First-principles data

Calculations on pyrochlore Y₂Ti₂O₇ (Fd-3m) with Meep, on r2SCAN with the gap of HSE06 yield an extinction ratio of the wire-grid polariser at a wavelength of 248 nm of 17.9 dB and an optical transmission through the wire-grid polarizer (WGP) at 248 nm of 49 %.
Calculations on Y2Bi2O7 (P21) with DD-r2SCANH with spin-orbit coupling yield a calculated bandgap of 2.94 eV.
Calculations on BaSnS₃ (Pnma) (temperature: 900, bands: hse06, carriers: holes, doping: 19) with r2SCAN's bands fitted to HSE06's (with spin-orbit coupling) yield a SOC-included HSE06 gap of the input bands of 1.71 eV.
Calculations on Mn₂SnO₆ (P-31m) with r2SCAN+U yield a modulus of elasticity in shear of 124 GPa and a tensile modulus of 314 GPa.